Simulation summary

* ZnSnO₃ in the amorphous state, reaction Sn-O + HF → Sn-F + H-O of one molecule with one Sn-O bond, at a representative 2.04 Å Sn–O bond, with the attacked Sn coordinated by 6 O, and the leaving O by 2 Sn and 1 Zn at 127° and 128° to that bond: PBE0-D3(BJ) on r2SCAN+rVV10 geometries (remark: a learned potential made the glass; the molecule falls apart with no barrier; the attacked bond doesn't fully break) calculated product-state energy gap of the cell at the Gamma point 2.97 eV